At the LAK ΔSCF on r2SCAN geometries level, an In atom (with a share of the trapped electrons; neighbours O at 2.12, 2.18, 2.19 and 2.27 Å; nearest metal Ga at 2.69 Å; 5.23 Å from the defect) at interstitial H (charge -1; as a hydroxyl; nearest metals Ga at 2.4 Å, Zn at 2.7 Å, In at 2.7 Å, Ga at 2.9 Å and Ga at 3.0 Å) in glassy InGaZnO4 (remark: not checked against measurements; a learned potential made the glass; metals trap two of the electrons, and in HSE06 such forms are almost never as stable as charge +1; includes a lasting rearrangement of the glass; without the cell's charged background, about 0.2 eV higher per unit of positive charge) shows an In 3d XPS binding energy shift vs. the mean over In atoms in the defect-free film of -0.51 eV.